DFT results

According to GAM, MoPt3 (P63/mmc) has a volume of 16 Å³ per atom.
At the MS2 level, CsTlIn2I4 (P2/m) shows a calculated band gap of 2.1 eV.